* ZrSi2 (Cmcm), vacancy-assisted hafnium migration, on Zr's site, paired with a Zr vacancy, axes c < a < b: optB86b-vdW on r2SCAN geometries (remark: not checked against measurements) impurity–vacancy binding energy (positive if attractive) 0.04 eV
* IrAl (Pm-3m), vacancy-assisted tantalum migration, replacing aluminum, with an aluminum-site vacancy as its partner: optB86b-vdW on r2SCAN geometries (remark: not checked against measurements; may not be converged with the cell's size) impurity–vacancy binding energy (positive if attractive) 0.28 eV
* TiN (Fm-3m), vacancy-assisted lanthanum migration, replacing titanium, with a titanium-site vacancy as its partner: DFT-r2SCAN (remark: not checked against measurements) impurity–vacancy binding energy (positive if attractive) 0.26 eV
* RuSi (Pm-3m), vacancy-assisted gold migration, replacing ruthenium, with a ruthenium-site vacancy as its partner: RPBE on r2SCAN geometries (remark: not checked against measurements; may not be converged with the cell's size) impurity–vacancy binding energy (positive if attractive) 0.50 eV